Experiment gives Si (P63/mmc) a = 3.8, c = 6.28 Å (δ-Si, α-La type, decompressed from β-Si). Experiment gives Si (cubic, Fd-3m) a density of 2.33 g/cm³ (298 K). Calculations on hexagonal diamond Si with PBE yield a D_calc of 2.282 g/cm3, a mean nearest-neighbour distance of 2.363 Å, a lattice parameter along the a axis of 3.851 Å, a length of lattice vector c of 6.364 Å and a shortest interatomic distance involving Si of 2.363 Å. In experiments on BaPd2As2 (I4/mmm), a = 4.487, c = 20.635 Å (second tetragonal structure, I4/mmm, single crystal). With PBEsol, we obtain for BaPd2As2 (I4/mmm) (started as C2/m) a D_calc of 8.127 g/cm3, a mean nearest-neighbour distance of 2.721 Å, a lattice parameter along the a axis of 4.455 Å, a length of lattice vector c of 20.59 Å and a shortest interatomic distance involving Pd of 2.523 Å.